First-principles data

A neutral lanthanum antisite on the silver site (LaAg) in La2AgGa2 [C2/m] (vs. pure elements, 30 atoms/cell) was studied in DFT (PBEsol), where its ΔEf equals 0.9 eV.

Within r2SCAN meta-GGA, Mg2WMoO6 [R3] is found to have a DOS near EF (about ±0.4 eV) of 0.265 states/eV per atom, a spin polarisation near the Fermi level of -94.23 % and a largest local spin magnetic moment μ_spin of 1.719 Bohr magnetons.

Hafnium incorporated on the lanthanum sublattice (HfLa) (12-fold site) in La2Sn5 [P2/m] (1 in every 8 substituted) was studied in DFT (PBEsol), where its unit cell dimension a equals 4.614 Å, its lattice constant b equals 4.661 Å, its unit-cell parameter c equals 17.50 Å, its avg. dopant–NN distance (12 neighbors) equals 3.231 Å and its ΔV/V (per-atom volumes) equals -1.519 %.

Within HSE06 hybrid DFT, PbHgZn2Te4 [Pmm2] is found to have a theoretical widest DOS gap near the Fermi level EF of 1.181 eV and a theoretical E_LUMO − E_HOMO of 1.181 eV.

A neutral palladium vacancy defect (VPd) (next to 4 Hf and 8 Pd) in HfPd5Cu2 [C2/m] (32-atom simulation cell) was studied in r²SCAN+SOC, where its DOS near EF (about ±0.4 eV) equals 0.289 states/eV per atom.

Within AM05, tellurium incorporated on the phosphorus sublattice (TeP) (site 1 of 2) in Al3PAs2 [Pm] (1 in every 8 substituted) (remark: doubtful: it includes the strain energy of another functional's geometry) is found to have a substitutional energy of 1.2 eV.

A neutral fluorine vacancy defect (VF) (next to 1 Ni) in a sheet of NiBi2F8 (33-atom simulation cell) was studied in HISS, where its theoretical widest DOS gap near the Fermi level EF equals 2.756 eV, its theoretical E_LUMO − E_HOMO equals 2.068 eV, its total spin moment ms of the cell equals 5 Bohr magnetons and its largest local spin magnetic moment μ_spin equals 1.811 Bohr magnetons.

Within HSE12s, the (010) surface of Ca2Ir2InSn3 [Cm] (4.3 Å film) (remark: doubtful: it includes the strain energy of another functional's geometry) is found to have a surface energy γ of 1.0 J m-2.